| formula | symmetry | measured | functional | remark | result |
|---|---|---|---|---|---|
| CaRuO4 | I41/a | - | r2SCAN+rVV10 | - | mean electron effective mass 1.96 electron masses |
| ordered Cd₀.₈Zn₀.₂S₀.₄Se₀.₆ | Imm2, orthorhombic | - | r2SCAN | - | hole mass (harmonic mean over directions) 0.322 m_e |
| OPt₄S₃ | I4̄2m, tetragonal | - | rSCAN | doubtful: it includes the strain energy of another functional's geometry | formation energy -0.50 eV per atom |
| NbRuSi | I4mm, tetragonal | - | HISS | - | density of states within about 0.2 eV of the Fermi level 0.432 states/eV per atom; mean Fermi velocity 5.263 10⁵ m/s |
| As₄CuZr₂ | P4̄m2, tetragonal | - | WC | - | density of states within about 0.2 eV of the Fermi level 0.255 states/eV per atom |
| SrHfO₃ (strontium hafnate) | R3̄, rhombohedral | SrHfO3 (orthorhombic perovskite, Pnma): density = 7.6 g/cm³ | HSE06 | - | lattice constant a 5.647 Å; lattice constant c 16.10 Å; density 7.039 g/cm³; mean distance to the nearest neighbour 2.134 Å; mean distance from Sr to its 6 nearest neighbours 2.534 Å |
| AuLu₂Zn | Pm, monoclinic | - | vdW-DF-cx | - | density of states within about 0.2 eV of the Fermi level 0.664 states/eV per atom; mean Fermi velocity 3.358 10⁵ m/s |
| Na₄P₂Sr | R3̄m, rhombohedral | - | HSE06 | - | lowest optical phonon at the zone centre (negative if imaginary) 82.63 cm⁻¹ |